a free-standing (0001) film of 4 cation layers cut from hexagonal (P-3m1) La2O3 (indexed on a 3.9 × 3.9 × 6.1 Å cell, 2×2 cell, with 3 NH3 taken up on each face per 53 Å² cell) was studied in r²SCAN+rVV10 (remark: not checked against measurements), where its surface stress along the cell's 7.86 Å edge (positive if tensile) equals 1.71 N/m, its surface stress perpendicular to the cell's 7.86 Å edge (positive if tensile) equals 1.71 N/m and its magnitude of the shear surface stress along the cell's 7.86 Å edge equals 0.00 N/m.